Task: estimate the r2SCAN with semicore states result for an O atom (bonded to 1 In, 1 Ga and 1 Zn at 1.84 to 2.20 Å) in a-InGaZnO₄ (low density, 5.24 g/cc) (defect-free, quenched sample 4) (remark: such values missed their lab check; a learned potential made the glass).
Answer: quadrupole coupling C_Q of ¹⁷O 3.79 MHz